Formula	Space group	System	Functional	Remark	Result
C8H8Cu2N8	No. 14	H vacancy, Wyckoff position 4e at (0.07, 0.01, 0.85)	r2SCAN+rVV10 with HSE06 band edges	further charges may be stable	unpaired electron count at charge 0 1; unpaired electron count at charge -1 0.00
BaPtCl6	No. 15	Cl-site O, on the 8f position with (x, y, z) = (0.2, 0.49, 0.5)	r2SCAN+rVV10 with HSE06 band edges	-	unpaired electron count at charge +1 0.00; unpaired electron count at charge 0 1; unpaired electron count at charge -1 0.00